Calculated properties

tetragonal Ga2AlP2As in I-4m2, pressurized to 1 GPa / PET-OMat-S (machine-learned potential) / directionally averaged lattice thermal conductivity κ_L at 300 K: 26.38 W/(m K) / lattice thermal conductivity κ_⊥ (normal to c) at 300 K: 29.34 W/(m K) / isotopically pure lattice thermal conductivity κ_pure at 300 K, averaged over x, y and z: 26.79 W/(m K)
cubic Sr2CdH6 in Fm-3m / DFT (PBEsol) / c44: 32.53 GPa / Voigt-Reuss-Hill Poisson ratio ν_VRH: 0.210 / longitudinal sound velocity v_l (polycrystalline): 4.415 km s⁻¹ / polycrystalline shear wave velocity: 2.675 km s⁻¹ / Debye temperature from elastic constants: 380.0 K
cubic BaSrZnMoO6 in F-43m / SevenNet-0 (machine-learned potential) / longitudinal sound velocity v_l (polycrystalline): 5.515 km s⁻¹ / polycrystalline shear wave velocity: 2.728 km s⁻¹ / Debye temperature from elastic constants: 382.9 K
orthorhombic CClF3 in Cmc2_1, pressurized to 2 GPa / BLYP+D3(BJ) / lowest Γ-point phonon frequency excluding acoustic modes (imaginary reported as negative): 35.53 cm^-1